DFT results

cubic AuSb (#225), neutral vacancy on the Sb sublattice (V_Sb), 32-atom cell by AM05 -> average DOS within approximately ±0.4 eV of the Fermi level 0.488 states/eV per atom
B20 PtAl (P213), Fe substituting for Pt, 1 in 16 by r2SCAN meta-GGA -> average DOS within approximately ±0.4 eV of the Fermi level 0.260 states/eV per atom, spin polarization P close to the Fermi level -28.56 %, cell spin magnetic moment 2.168 Bohr magnetons, largest single-site spin moment (m_max) 2.169 Bohr magnetons
trigonal Ti8In2C3N3 (#164), W dopant on a Ti site (W_Ti) (next to 6 C), 3.12% W by HSE06 hybrid DFT -> average DOS within approximately ±0.4 eV of the Fermi level 0.270 states/eV per atom
Nb3B2 (P4/mbm), Mo substituting for Nb (6-fold site), 1 in 18 by HSE06 hybrid DFT -> average DOS within approximately ±0.4 eV of the Fermi level 0.229 states/eV per atom
rhombohedral Sc4RhPdGa2 (#166), Y dopant on a Sc site (Y_Sc) (next to 4 Ga, 3 Pd and 1 Rh), 1 in 16 by HSE06 hybrid DFT -> average DOS within approximately ±0.4 eV of the Fermi level 0.470 states/eV per atom
orthorhombic Cu3Ag3Sn2 (#25) by GAM -> average DOS within approximately ±0.4 eV of the Fermi level 0.254 states/eV per atom
orthorhombic Sc2Zn (#62) by DFT (PBEsol) -> average DOS within approximately ±0.4 eV of the Fermi level 0.866 states/eV per atom
monoclinic InAl2N2As (#8) by r2SCAN meta-GGA -> average DOS within approximately ±0.4 eV of the Fermi level 0.048 states/eV per atom